rev-vdW-DF2 gives In2Zn2S5 in R3m (-0.75% biaxial strain in the (11-20) plane) a strain energy of 0.855 meV per atom and an avg. in-plane stress (+ = tension) of -0.723 GPa.
PBEsol predicts that Co in Fm-3m (-1% uniaxial strain along [001]) has a net magnetization of 1.6 μ_B/atom. In the lab, unstrained Co (fcc, Fm-3m) shows a saturation moment per atom of 1.7 μB (bulk phase value).